Calculated properties

We ran HSE06 ΔSCF on r2SCAN+rVV10 geometries on an O atom (bonded to C) of intact adsorbed CO on am-InGaZnO4 with a surface OH concentration of 6.9 per nm² (at a coverage of 0.86/nm²) (remark: not checked against measurements; one small patch, and a learned potential made the glass; the surface is metastable, as it has a lower form; at best metastable, as a reacted form is lower; a bond of the surface opens) and found that its O 1s XPS chemical shift referenced to the O atom bonded to C in the free CO molecule is -6.31 eV.